Task: estimate the r²SCAN on HSE06 geometries result for a Tc-for-Hf substitution in monoclinic HfO₂ (P2₁/c, no. 14) (charge -1, spin 1, about C1 symmetry, nucleus: Hf with 7 O at 2.04 to 2.25 Å, 3.39 Å from the atom with the most spin) (remark: hardly checked against measurements for such a metal; the isotropic part lacks core polarization).
Answer: ¹⁷⁷Hf isotropic hyperfine parameter a$_{iso}$ 5.84 MHz and axial part (A∥ − A$_{iso}$)/2 of the ¹⁷⁷Hf hyperfine tensor 0.27 MHz